cyclo[C(CHCH)CH(O)CHCHCH]* + O* → cyclo[C(CHC)CH(O)CHCHCH]* + OH* on Rh(100) / optB88-vdW//rev-vdW-DF2 (remark: the same calculation in rev-vdW-DF2 missed its lab check) / E_a relative to separately adsorbed reactants: 0.85 eV
interstitial B near the interface of HfO2/SiO2 on Si(001) (model 2), 0.0 Å into the amorphous SiO2 from interface 3, the second interface of SiO2 with HfO2, bonded to 2 O at charge +3, bonded to 2 Hf + 1 O at charge -1 / TASK (remark: one site in one model; one charge is only metastable; the same calculation in HSE06 missed its lab check) / ε(0/-1) − E_VBM, Si: 1.26 eV
rhombohedral perovskite lanthanum aluminate, Cu replacing Al, net spin moment: 1 μB for charge +1, 2 μB for charge 0 / HSE06 (remark: such values missed their lab check) / energy of the effective phonon mode at charge +1, 1D configuration coordinate for the +1/0 transition: 33 meV / Franck–Condon relaxation energy in charge state 0 after a vertical transition from charge state +1: 0.91 eV / Huang–Rhys factor in charge state 0, starting from the geometry of charge state +1: 19 / energy of the effective phonon mode at charge 0, 1D configuration coordinate for the +1/0 transition: 38 meV / full width at half maximum of the emission band at 0 K for electron capture at charge +1: 0.53 eV
2H-aluminum nitride, Hf replacing Al complexed with S replacing N, most stable geometry for each charge state / r²SCAN (remark: the pair may not be bound; not checked against measurements) / ε(2+/+) − E_v: 3.25 eV / pressure coefficient of the energy separation from the VBM up to the (+2/+1) level: 0 meV/GPa / ∂(E_CBM − ε(+2/+1))/∂P: 42 meV/GPa